When a Si dangling bond (backed by three C) near the interface of SiO2 on 4H-SiC(11-20) (0.8 Å into the 4H-SiC from interface 1) is calculated with HSE06 (remark: one site in one model; this method failed its lab check), the transition level above valence band of 4H-SiC (+1/0) is 1.57 eV and the transition level above valence band of 4H-SiC (0/-1) is 2.82 eV.